W(110) with 3.5×10¹⁴ F/cm² on its terrace, etch step *WOF2 + *F → WOF3(g) (the W is an adatom, and takes F from the terrace), 1.13 nm² cell
functional: rev-vdW-DF2//r²SCAN+rVV10
remark: not checked against measurements; a higher saddle may lie on the way; the open-shell product is less sure
overall barrier (largest rise from any state to a later one, desorption included): 4.54 eV